We ran rev-vdW-DF2 on the band of the bend of OH bonded to Si (2 modes per cell) at the reacting site before the step O-H* + MoO2Cl2 → O-MoO2Cl* + HCl on Si(100)-(2×1), with one OH and one H on each dimer, and every OH on the same side of the row (1.2 nm² cell) (remark: not checked against measurements) and found that its infrared intensity I⊥ (per cell, field perpendicular to the surface plane) is 64 km/mol. When As(Si)–O(i) in quartz (silica) (P3221) (charge 0, spin 1/2, about C1 symmetry, nucleus: Si with 4 O at 1.61 to 1.62 Å, 3.02 Å from the atom with the most spin) is calculated with DD-PBE0 on HSE06 geometries (remark: the isotropic part lacks core polarization), the isotropic part of the ²⁹Si hyperfine tensor is 0.04 MHz and the ²⁹Si anisotropic hyperfine parameter b (with A∥ = a + 2b) is -0.48 MHz. When an O atom (neighbours Ga at 1.82 Å (which has 4 O), In at 2.04 Å (5 O), In at 2.26 Å (4 O); 3.21 Å from the defect) at an O vacancy (charge 0; the missing O was bonded to 2 In and 1 Ga; nearest metals In at 1.9 Å, In at 2.0 Å, Ga at 2.9 Å, Zn at 3.9 Å and Zn at 4.0 Å) in reduced-density amorphous InGaZnO4 (ρ = 5.53 g cm⁻³) is calculated with HSE06 ΔSCF on r²SCAN geometries (remark: not checked against measurements; a learned potential made the glass), the ΔBE(O 1s) relative to the O mean in the defect-free film is -0.62 eV. We ran transition-state theory on optB88-vdW//r²SCAN+rVV10 on the reaction [C5H6O2]H* + Hf(NMe2)4 → [C5H6O2]Hf(NMe2)3* + HNMe2 (Hf(NMe2)4 = tetrakis(dimethylamido)hafnium) at a full inhibitor layer of acetylacetone (enol) (bound by Hacac → C5H7O2* + ½ H2; 2.5 per nm²), less one molecule per cell, on clean Ru(0001) (1.57 nm² cell, gas at 10 Pa) (remark: not checked against measurements; a higher saddle may lie on the way; an unconfirmed saddle; the separated products may be too high; with estimated vibrations) and found that its base-10 logarithm of the per-site net rate in s⁻¹ at 150 °C, assuming no competing reactions is 4.1, its base-10 logarithm of the per-site net rate in s⁻¹ at 250 °C, assuming no competing reactions is 2.7 and its base-10 logarithm of the per-site net rate in s⁻¹ at 350 °C, assuming no competing reactions is 1.2. We ran rev-vdW-DF2 on CHCCCHO(a) → CCCHO(a) + CH(a) on the molybdenum (110) surface (remark: not checked against measurements) and found that its reaction energy E_rxn, non-interacting separate adsorbates is -0.43 eV. We ran r²SCAN+rVV10 on a free-standing (112) slab of tetragonal (P42/nmc) HfO2 with 8 cation layers (indexed on a 3.6 × 3.6 × 5.2 Å cell, with 1 HCl taken up on each face per 36 Å² cell) (remark: not checked against measurements; it may have no barrier to the lower form; only metastable) and found that its surface energy γ (mean of both faces, relative to the crystal and free HCl at 0 K) is 0.80 J/m², its E_rel w.r.t. monoclinic P21/c bulk and HCl(g) at 0 K is 355.1 meV per cation, its adsorption energy per HCl relative to the bare film (negative if favorable) is -2.919 eV and its relative energy (vs. this slab's lowest-energy structure found) is 83 meV per cation.